Calculated properties

Substitutional W on the vanadium site (site 2 of 2) in V$_{4}$InC$_{2}$Sb in No. 187 (1 in 16) was studied in HSE06, where its near-Fermi-level density of states (DOS, window half-width ≈ 0.4 eV) equals 0.499 states/eV per atom. Within HISS+SOC, substitutional Nb on the Ti site in TiAl$_{3}$ in No. 12 (1 in 9) is found to have a near-Fermi-level density of states (DOS, window half-width ≈ 0.4 eV) of 0.348 states/eV per atom. Within HSE12, a neutral Zn vacancy in RhCoZnAl in F-43m (32-atom cell) is found to have a near-Fermi-level density of states (DOS, window half-width ≈ 0.4 eV) of 0.308 states/eV per atom. A neutral Sn vacancy in Ca$_{2}$La$_{3}$Sn$_{3}$ in No. 193 (32-atom cell) was studied in PBEsol, where its near-Fermi-level density of states (DOS, window half-width ≈ 0.4 eV) equals 0.728 states/eV per atom. Within PBEsol, In2GeGa2Te5 in Cm is found to have a near-Fermi-level density of states (DOS, window half-width ≈ 0.4 eV) of 0.406 states/eV per atom. Within PBEsol, substitutional N on the O site (site 2 of 2) in Y$_{3}$VO$_{6}$ in No. 148 (1 in 24) is found to have a near-Fermi-level density of states (DOS, window half-width ≈ 0.4 eV) of 0.317 states/eV per atom, a spin polarization near the Fermi level of 99.91 %, a net spin magnetic moment per cell of 7 μB and a max. atomic spin moment m$_{s}$ of 1.635 μB. Within r2SCAN+SOC, substitutional La on the Ba site in Ba$_{3}$SrAs in No. 166 (1 in 21) is found to have a near-Fermi-level density of states (DOS, window half-width ≈ 0.4 eV) of 1.052 states/eV per atom. AlNb$_{2}$W$_{5}$ in No. 6 was studied in r2SCAN, where its near-Fermi-level density of states (DOS, window half-width ≈ 0.4 eV) equals 0.626 states/eV per atom, its isotropic shear modulus μ (Hill approximation) equals 99.83 GPa, its Young's modulus E in the Hill approximation equals 264.2 GPa, its VRH Poisson's ratio equals 0.323, its v$_{L}$ (polycrystal) equals 5.144 km/s and its shear sound speed (polycrystalline) equals 2.629 km/s. Within HSE06, O substituting for N (next to 4 Nb, 1 Ti and 1 Zr) in Zr2TiNbN4 in P4mm (1 in 16) is found to have a near-Fermi-level density of states (DOS, window half-width ≈ 0.4 eV) of 0.305 states/eV per atom. Substitutional P on the B site (7-fold site) in NiB$_{4}$ in No. 166 (1 in 52) was studied in AM05, where its near-Fermi-level density of states (DOS, window half-width ≈ 0.4 eV) equals 0.183 states/eV per atom. Hf$_{3}$Sc$_{3}$Au$_{8}$ in No. 38 was studied in PBEsol, where its near-Fermi-level density of states (DOS, window half-width ≈ 0.4 eV) equals 0.705 states/eV per atom and its formation energy referenced to the I4/mmm phases of Sc$_{3}$Au$_{4}$ and Hf$_{3}$Au$_{4}$ equals 14.74 meV atom⁻¹. AuCu in R-3m was studied in PBEsol, where its near-Fermi-level density of states (DOS, window half-width ≈ 0.4 eV) equals 0.311 states/eV per atom. Within r2SCAN+rVV10, substitutional Pd on the Pt site (next to 4 Pt and 8 W) in WPt in No. 38 (1 in 18) is found to have a near-Fermi-level density of states (DOS, window half-width ≈ 0.4 eV) of 0.550 states/eV per atom. A neutral Ca vacancy (site 1 of 3) in SrCa$_{3}$Au$_{4}$ in No. 123 (32-atom cell) was studied in r2SCAN, where its near-Fermi-level density of states (DOS, window half-width ≈ 0.4 eV) equals 0.595 states/eV per atom. CuGa$_{3}$Ge in No. 152 was studied in r2SCAN, where its near-Fermi-level density of states (DOS, window half-width ≈ 0.4 eV) equals 0.303 states/eV per atom and its formation energy referenced to the P3121 phases of CuGe$_{4}$ and CuGa$_{4}$ equals -39.09 meV atom⁻¹. Ca$_{2}$CoNiN$_{2}$ in No. 47 was studied in OFR2, where its near-Fermi-level density of states (DOS, window half-width ≈ 0.4 eV) equals 0.594 states/eV per atom. Substitutional Pb on the Ag site in Pd$_{5}$Ag$_{2}$ in No. 15 (25% Pb) was studied in HSEsol, where its near-Fermi-level density of states (DOS, window half-width ≈ 0.4 eV) equals 0.575 states/eV per atom. Within PBEsol, MgSc$_{2}$CSb in No. 123 is found to have a near-Fermi-level density of states (DOS, window half-width ≈ 0.4 eV) of 0.465 states/eV per atom. Within HISS, substitutional vanadium on the Mo site (next to 6 Mo and 2 Nb) in NbW$_{3}$Mo$_{8}$ in No. 65 (4.17% V) (remark: doubtful) is found to have a near-Fermi-level density of states (DOS, window half-width ≈ 0.4 eV) of 0.372 states/eV per atom. SrAuIn$_{2}$Ge in No. 107 was studied in N12, where its near-Fermi-level density of states (DOS, window half-width ≈ 0.4 eV) equals 0.324 states/eV per atom. Within r2SCAN, Sr$_{2}$PtCd$_{3}$Al$_{4}$ in No. 115 (remark: doubtful) is found to have a near-Fermi-level density of states (DOS, window half-width ≈ 0.4 eV) of 0.402 states/eV per atom. As substituting for P in AgCuPS4 in I-4 (1 in 5) was studied in LDA, where its near-Fermi-level density of states (DOS, window half-width ≈ 0.4 eV) equals 0.568 states/eV per atom. LaCu$_{2}$GeSi in No. 107 was studied in r2SCAN+SOC, where its near-Fermi-level density of states (DOS, window half-width ≈ 0.4 eV) equals 0.270 states/eV per atom. Sr substituting for Ag in L12 Pt3Ag in Pm-3m (1 in 8) was studied in PBEsol, where its near-Fermi-level density of states (DOS, window half-width ≈ 0.4 eV) equals 0.897 states/eV per atom. NbAu$_{5}$ in No. 10 was studied in HISS, where its near-Fermi-level density of states (DOS, window half-width ≈ 0.4 eV) equals 0.494 states/eV per atom. Neutral antisite Pd on the Sb sublattice (10-fold site) in Sr$_{3}$Pd$_{4}$Sb$_{4}$ in No. 47 (33-atom cell) was studied in HISS, where its near-Fermi-level density of states (DOS, window half-width ≈ 0.4 eV) equals 0.246 states/eV per atom. VCo3 in Pm-3m was studied in HISS, where its near-Fermi-level density of states (DOS, window half-width ≈ 0.4 eV) equals 0.331 states/eV per atom. Within TASK, La$_{3}$TiPd$_{12}$ in No. 123 is found to have a near-Fermi-level density of states (DOS, window half-width ≈ 0.4 eV) of 0.242 states/eV per atom. Within r2SCAN, substitutional Al on the B site (site 1 of 3) in NbW$_{2}$MoB$_{4}$ in No. 38 (1 in 12) is found to have a near-Fermi-level density of states (DOS, window half-width ≈ 0.4 eV) of 0.375 states/eV per atom. Within r2SCAN+rVV10, Bi substituting for Se (site 4 of 4) in Pt4SSe4Te3 in P1 (1 in 8) (remark: doubtful: the average over energy may be far from the value at the Fermi level itself, and can even change the other way) is found to have a near-Fermi-level density of states (DOS, window half-width ≈ 0.4 eV) of 0.304 states/eV per atom. Sc5Hf3N8 in R-3m was studied in HSE03, where its near-Fermi-level density of states (DOS, window half-width ≈ 0.4 eV) equals 0.168 states/eV per atom. Within HSE06, neutral antisite Pt on the P sublattice (4-fold site) in Ca$_{2}$MgPt$_{7}$P$_{3}$ in No. 119 (26-atom cell) is found to have a near-Fermi-level density of states (DOS, window half-width ≈ 0.4 eV) of 0.263 states/eV per atom.